Simulation summary

transition-state theory on optB88-vdW//r2SCAN+rVV10 run on bare W(110), reaction [C4H9S]* + Ta(NtBu)(NMe2)3 → NMe2* + [C4H9S]Ta(NtBu)(NMe2)2 (Ta(NtBu)(NMe2)3 = (tert-butylimido)tris(dimethylamido)tantalum) at a full inhibitor layer of butanethiol (bound by BuSH → C4H9S* + ½ H2; 6.1 per nm²), less one molecule per cell,, 1.48 nm² cell, gas at 10 Pa (remark: not checked against measurements; from a constrained structure, not a true saddle; the final products' energy is unknown; the reference layer relaxed to a lower form; with estimated vibrations) finished: log₁₀ of the net reaction rate per surface site (s⁻¹) at 150 °C, side reactions ignored = -69.5, log₁₀ of the net reaction rate per surface site (s⁻¹) at 250 °C, side reactions ignored = -57.5, log₁₀ of the net reaction rate per surface site (s⁻¹) at 350 °C, side reactions ignored = -49.4
transition-state theory on optB88-vdW//r2SCAN+rVV10 run on pristine NiSi(010) in the Pnma setting, where b is the smallest lattice parameter, reaction Ru(tmm)(CO)3 → Ru(tmm)(CO)2* + CO* (Ru(tmm)(CO)3 = tricarbonyl(trimethylenemethane)ruthenium) at a full inhibitor layer of butanethiol (bound by BuSH → C4H9S* + H*; 4.4 per nm²), lateral cell area 1.13 nm², under 10 Pa of gas (remark: not checked against measurements; a by-product's leaving isn't counted; the product can fall back, so it assumes a further step that takes 1 s; the slab has a lower form; with estimated vibrations) finished: log₁₀ of the net reaction rate per surface site (s⁻¹) at 150 °C, side reactions ignored = -28.0, log₁₀ of the net reaction rate per surface site (s⁻¹) at 250 °C, side reactions ignored = -25.6, log₁₀ of the net reaction rate per surface site (s⁻¹) at 350 °C, side reactions ignored = -24.0
optB88-vdW//r2SCAN+rVV10 run on hydroxylated wurtzite ZnO(0001) (5.6 bridging OH/nm²), reaction RuCp2 → Ru(C5H5)* + C5H5* (RuCp2 = bis(cyclopentadienyl)ruthenium), in-plane cell area 1.08 nm² (remark: r2SCAN+rVV10 missed its lab check on barriers; from a constrained structure, not a true saddle; the polar slab has an unscreened field) finished: activation barrier relative to the adsorbed state = 1.43 eV, TS energy relative to separated reactants = 0.64 eV
transition-state theory on optB88-vdW//r2SCAN+rVV10 (no better than guessing on published processes) run on bare W(110) against amorphous Si3N4 having 4.3 NH2 and 4.3 NH sites per nm², initial uptake of WF6 with no inhibitor, p_precursor = 10 Pa (remark: r2SCAN+rVV10 missed its lab check on sticking probabilities; first steps on ideal surfaces, not a film's selectivity; one patch of a glass that a learned potential made; the slab has a lower form; this approach missed its lab check on selectivity) finished: log10(R_W(110)/R_Si3N4) for uptake at 250 °C = 0.0, log10(R_W(110)/R_Si3N4) for uptake at 400 °C = 0.3, log10(R_W(110)/R_Si3N4) for uptake at 550 °C = 0.5
r2SCAN+rVV10 run on amorphous SiO2 with 4.1 OH per nm², H2O adsorbed on a full inhibitor layer of octylphosphonic acid (bound by OctPO3H2 + OH* → PC8H18O3* + H2O; 4.1 per nm²), 1.45 nm² cell (remark: this method missed its lab check on layers' densities and losses; one patch of a glass that a learned potential made; the reference surface relaxed to a lower form; the slab has a lower form) finished: molecular adsorption energy, E(surface + molecule) − E(surface) − E(molecule) = -0.94 eV
transition-state theory on optB88-vdW//r2SCAN+rVV10 (no better than guessing on published processes) run on Ru(0001) (clean) vs. a-SiO2 (4.1 OH nm⁻²), initial uptake of Si(NCO)4 with no inhibitor, p_precursor = 10 Pa (remark: r2SCAN+rVV10 missed its lab check on sticking probabilities; first steps on ideal surfaces, not a film's selectivity; one patch of a glass that a learned potential made; the reference surface relaxed to a lower form; the slab has a lower form; this approach missed its lab check on selectivity; uptake on Ru(0001) may be too high) finished: log10(R_Ru(0001)/R_SiO2) for uptake at 150 °C = 9.3
transition-state theory on ωB97M-V//r2SCAN+rVV10 run on OH-terminated hexagonal La2O3(0001) at a coverage of 10.0 OH nm⁻², reaction Ru(tmm)(CO)3 → RuC7H6O3* (in which the surface's O-H bond parts; Ru(tmm)(CO)3 = tricarbonyl(trimethylenemethane)ruthenium) at a full inhibitor layer of aniline (bound by aniline + OH* → C6H6N* + H2O; 3.3 per nm²), lateral cell area 1.20 nm², under 10 Pa of gas (remark: not checked against measurements; the inhibitors move aside, over an unknown barrier; the slab has a lower form; the surface has many forms, and lower ones may exist; with estimated vibrations) finished: activation energy for reaction out of the adsorbed state from the Arrhenius equation at 250 °C = 1.94 eV, lg(k/s⁻¹) for the reaction starting from the adsorbed state, 250 °C = -6.4, lg of the reactive collision probability at the surface at 250 °C = -17.6
transition-state theory on optB88-vdW//r2SCAN+rVV10 run on amorphous TiO2 with 4.1 OH per nm², carrying the product of O-H* + Mo(NMe2)4 → O-Mo(NMe2)3* + HNMe2, reaction Mo(NMe2)3* + H2 → MoH(NMe2)2* + HNMe2, 1.46 nm² cell, gas at 10 Pa (remark: not checked against measurements; its electronic state is in doubt; one patch of a glass that a learned potential made; the precursor's own reaction is doubtful) finished: k_B T² d ln k_des/dT for the gaseous product at 250 °C = 1.51 eV, log10 k in s⁻¹ for the product desorption step at 250 °C = 2.8